Calculated properties

When the (001) surface of monoclinic K₂IrCl₂Br₄ in C2/m (5.8 Å thick) is calculated with DFT (PBEsol), the work function is 5.78 eV. We ran DFT (PBEsol) on the (101) surface of BaCaGa in P4/nmm (12.9 Å film) and found that its work function is 2.43 eV. When the (101̄0) surface of trigonal Mo₂PtC in P3̄m1 (5.0 Å thick) is calculated with HSE06 hybrid DFT, the work function is 4.26 eV. When the (101) surface of Sr4Mg3 in I4/mmm (8.1 Å film) is calculated with DFT-LDA, the work function is 2.70 eV. We ran r2SCAN meta-GGA on a slab model of the (110) surface of HfPtPb (t ≈ 11 Å, outermost Pb atoms replaced with Sn) and found that its work function is 4.41 eV. When the (110) surface of ScZrRu2 in Fm-3m (9.0 Å film) is calculated with r2SCAN+rVV10, the work function is 4.23 eV. We ran HSE06 hybrid DFT on a sheet of OsO2Cl2 (remark: doubtful: this k-mesh is coarse for a metal) and found that its work function is 7.47 eV. When the (001) surface of orthorhombic Au₃Ga₂Al in Pmmn (15.7 Å thick) is calculated with DFT (PBEsol), the work function is 4.31 eV. We ran DFT (PBEsol) on the (112̄0) surface of hexagonal Ba₃SnN in P6₃/mmc (11.3 Å thick) and found that its work function is 2.35 eV. We ran HSE06 hybrid DFT on a slab model of the (001) surface of Ca₄PtAu (ca. 11 Å thick, in the ordered crystal's own setting) and found that its work function is 2.92 eV. We ran HSE06 hybrid DFT on the (101) surface of tetragonal ZrCr₂Al₄ in I4/mmm (11.8 Å thick) and found that its work function is 4.48 eV. We ran HSE06 hybrid DFT on the (110) surface of monoclinic MnCo₄Pd in P2/m (4.4 Å thick) and found that its work function is 4.16 eV. We ran r2SCAN meta-GGA on the (001) surface of monoclinic NiCo₂Se₄ (15.8 Å thick) and found that its work function is 5.28 eV. We ran HSE06+D3(BJ) on a two-dimensional structure of orthorhombic TaMoS₂Se₂ in Pmc2₁ (4-layer slab) (remark: doubtful) and found that its work function is 5.95 eV. We ran DFT-LDA on the (110) surface of cubic ScAgZn₂ in F4̄3m (11.3 Å thick) and found that its work function is 4.27 eV. When the (110) surface of cubic YAuAgIn in F4̄3m (4.9 Å thick) is calculated with r2SCAN+rVV10, the work function is 3.88 eV. When the (100) surface of tetragonal NiCu₂Al in I4/mmm (3.5 Å thick) is calculated with r2SCAN meta-GGA, the work function is 4.46 eV. When a (110) film of Sr4RhAg2 (about 13 Å thick (on the ordered crystal's own axes)) is calculated with OFR2, the work function is 2.61 eV. We ran r2SCAN meta-GGA on the (101) surface of tetragonal CuGa₂Te₄ in I4̄2m (5.2 Å thick) and found that its work function is 5.44 eV. We ran r2SCAN meta-GGA on the (001) surface of orthorhombic Sc₂SbS in Pnma (13.1 Å thick) and found that its work function is 2.43 eV. When the (110) surface of RhCoZnAl in F-43m (8.2 Å film) is calculated with DFT-LDA, the work function is 4.80 eV. When the (100) surface of orthorhombic PdGa₃ in Cmcm (6.8 Å thick) is calculated with DFT (PBEsol), the work function is 4.22 eV. When the (100) surface of Sc5SbSe4 in Immm (11.0 Å film) is calculated with r2SCAN+SOC, the work function is 3.27 eV. We ran r2SCAN+D3(BJ) on a two-dimensional structure of tetragonal FeRhSe₂ in P4̄m2 (3-layer slab) and found that its work function is 4.15 eV.